First-principles data

compound & symmetry & theory & remark & mixing enthalpy with respect to I4mm Ba2Ca2SbBiS and I4mm Pb2Ca2SbBiS [meV/atom] \\
\hline
tetragonal BaBiCa2PbSSb & I4mm, no. 107 & MACE-MPA-0 (machine-learned potential) & doubtful: the cell and its end members may not have kept one structure & -12.27 \\